First-principles data

Crystal; System; Method; Remark; Result
amorphous Al2O3 film surface with an areal OH density of 7.2/nm²; "reaction O-H* + MoO2Cl2 → O-MoO2Cl* + HCl at a full inhibitor layer of pinacolborane (bound by HBpin + H* → BC6H12O2* + H2; 2.7 per nm²), less one molecule per cell,, 1.11 nm² of surface per supercell"; rev-vdW-DF2//r2SCAN+rVV10; "not checked against measurements; one patch of a glass that a learned potential made; the slab has a lower form"; "transition-state energy referenced to the reactants at infinite separation -0.34 eV; activation energy Ea referenced to the adsorbed state 0.82 eV"
a-MoO3 (4.1 OH nm⁻²), modelling the native oxide of molybdenum, bearing the surface product of O-H* + MoF6 → O-MoF5* + HF; H2 adsorbed, 1.46 nm² of surface per supercell; r2SCAN+rVV10; "one patch of a glass that a learned potential made; the precursor's own reaction is doubtful"; "adsorption-induced dipole moment per cell, positive if its positive end points away from the surface 0.01 e Å; ΔZPE for adsorption 0.05 eV; adsorption entropy from harmonic vibrational frequencies at 250 °C and 1 bar -67 J/(mol K)"
TiN(111), with a full layer of O in the places of the next N, and H on one O in three, carrying the product of O-H* + CoCp2 → O-Co(C5H5)* + CpH; reaction Co(C5H5)* + H2 → CoH* + CpH, 0.93 nm² of surface per supercell; RPBE//r2SCAN+rVV10; "not checked against measurements; the precursor's own reaction is doubtful; the reference surface isn't in its lowest form"; desorption energy of the gaseous by-product 0.89 eV
pristine Ir(111); "bis(ethylcyclopentadienyl)ruthenium adsorbed on a full inhibitor layer of (dimethylamino)trimethylsilane (bound by SiMe3(NMe2) → SiC5H14N* + ½ H2; 1.9 per nm²), less one molecule per cell,, 1.59 nm² of surface per supercell"; transition-state theory on rev-vdW-DF2//r2SCAN+rVV10; "not checked against measurements; with estimated vibrations"; "activation energy of non-dissociative desorption at 250 °C (Arrhenius) 1.00 eV; lg(k_des/s⁻¹), molecular desorption, T = 150 °C 6.3; lg(k_des/s⁻¹), molecular desorption, T = 250 °C 8.6; lg(k_des/s⁻¹), molecular desorption, T = 350 °C 10.1"
pristine W(110); "reaction Ta(NtBu)(NMe2)3 → Ta(NtBu)(NMe2)2* + NMe2* (Ta(NtBu)(NMe2)3 = (tert-butylimido)tris(dimethylamido)tantalum) at a full inhibitor layer of aniline (bound by aniline → C6H6N* + ½ H2; 2.7 per nm²), less one molecule per cell,, 1.48 nm² of surface per supercell"; r2SCAN+rVV10; "not checked against measurements; its electronic state is in doubt"; activation energy Ea referenced to the adsorbed state 0.95 eV
amorphous SiO2 film surface with an areal OH density of 4.1/nm²; "reaction O-H* + Ru(tmm)(CO)3 → O-Ru(CO)3(tmm·H)* (Ru(tmm)(CO)3 = tricarbonyl(trimethylenemethane)ruthenium) at a full inhibitor layer of (dimethylamino)dimethyl(3,3,3-trifluoropropyl)silane (bound by SiMe2(C2H4CF3)(NMe2) + H* → SiC5H10F3* + C2H7N; 2.1 per nm²), 1.45 nm² slab cell, gas phase at 10 Pa"; transition-state theory on rev-vdW-DF2//r2SCAN+rVV10; "not checked against measurements; from a constrained structure, not a true saddle; one patch of a glass that a learned potential made; the product can fall back, so it assumes a further step that takes 1 s; the slab has a lower form; with estimated vibrations"; "lg(r_net / s⁻¹) per site, competing pathways excluded, T = 150 °C -19.0; lg(r_net / s⁻¹) per site, competing pathways excluded, T = 250 °C -18.1; lg(r_net / s⁻¹) per site, competing pathways excluded, T = 350 °C -17.5"
bare amorphous HfO2 surface; reaction Ru(PhEt)(Et-chd) → Ru(PhEt)* + Et-chd (Ru(PhEt)(Et-chd) = (1-ethyl-1,4-cyclohexadiene)(ethylbenzene)ruthenium), 1.19 nm² slab cell, gas phase at 10 Pa; transition-state theory on HSE06-D3(BJ)//r2SCAN+rVV10; "r2SCAN+rVV10 missed its lab check on sticking probabilities; a lower path may exist; crowded by its periodic images; one patch of a glass that a learned potential made"; "activation energy of the reaction from the adsorbed state, from the local Arrhenius slope at 250 °C 1.46 eV; log10(k/s⁻¹) from the adsorbed state at 250 °C 1.1; base-10 logarithm of the reverse rate coefficient in s⁻¹ at 250 °C 1.0; log10 of the reaction probability per surface collision at 250 °C -0.1"
H-covered Si0.5Ge0.5(100)-(2×1) in which both atoms of every dimer carry one H each; reaction Ru(dmbd)(CO)3 → Ru(dmbd)(CO)2* + CO (Ru(dmbd)(CO)3 = tricarbonyl(2,3-dimethylbutadiene)ruthenium), 1.22 nm² slab cell, gas phase at 10 Pa; transition-state theory on HSE06-D3(BJ)//r2SCAN+rVV10; "r2SCAN+rVV10 missed its lab check on sticking probabilities; one random arrangement of the alloy; with estimated vibrations"; "lg(r_net / s⁻¹) per site, competing pathways excluded, T = 150 °C -12.3; lg(r_net / s⁻¹) per site, competing pathways excluded, T = 250 °C -10.0; lg(r_net / s⁻¹) per site, competing pathways excluded, T = 350 °C -8.4; lg(r_net / s⁻¹) per site, competing pathways excluded, T = 450 °C -7.2"